[ωB97X-D3(BJ)] gaseous WOCl⁺, triplet, cation of: chlorooxotungsten: W-O distance = 1.642 Å, W-Cl distance = 2.185 Å, Cl-W-O angle = 111 degrees
[PBE0-D3(BJ)] gaseous WOCl4(PH3): W-O distance (centre to ligand) = 1.671 Å, W-Cl distance (centre to ligand) = 2.298 Å, W-P distance (centre to ligand) = 2.862 Å, intrinsic atomic orbital charge on the central W = 1.49 e, Bader charge on the central W = 2.67 e
[B3LYP-D4/C-PCM] first intermediate in the aqueous cleavage of the W-O bond of WO2(OH)-OWO2OH (a cluster model of WO3) by HO2⁻ (keeping its O-O bond), 3 further explicit waters, etchant at 1 mol/L, a path on which the metal first binds the new group; at this point: with the bond whole and a new group other than water on the metal: W-O distance (bond to the leaving group) = 1.941 Å
[ωB97X-D3(BJ)] gaseous WOI2⁺, doublet, cation of: diiodooxotungsten: W-O distance = 1.654 Å, W-I distance (center to ligand) = 2.496 Å, I-W-I angle = 122 degrees, I-W-O angle = 113 degrees
[PBE0-D3(BJ)] gaseous WOF4(PH3): W-O distance (centre to ligand) = 1.672 Å, W-F distance (centre to ligand) = 1.854 Å, W-P distance (centre to ligand) = 2.951 Å, intrinsic atomic orbital charge on the central W = 2.21 e, Bader charge on the central W = 3.26 e
[B3LYP-D4/C-PCM] second intermediate in W–O bond cleavage of WO2(OH)-OWO2OH (WO3 cluster model) by HCl in water, 3 further explicit waters, etchant at 1 mol/L, its parts already together, a path on which the metal first binds the new group; at this point: with the bond whole and a new group other than water on the metal: W-O distance (bond to the leaving group) = 2.280 Å, W-Cl distance (new bond) = 2.410 Å, angle between the new bond and the bond to the leaving group = 81 degrees
[ωB97X-D3(BJ)] gaseous WOBr3⁺, singlet, cation of: tribromooxotungsten: W-O distance = 1.655 Å, W-Br distance (center to ligand) = 2.319 Å, Br-W-Br angle = 111 degrees, smallest Br-W-O angle = 107 degrees, largest Br-W-O angle = 108 degrees
[B3LYP-D4/C-PCM] first intermediate in the cleavage of the W–O bond of the WO3 cluster model WO2(OH)-OWO2OH by H3PO4 in aqueous solution, 3 further explicit waters, etchant at 1 mol/L, a path on which the metal first binds the new group; at this point: with the bond whole and a new group other than water on the metal: W-O distance (bond to the leaving group) = 1.855 Å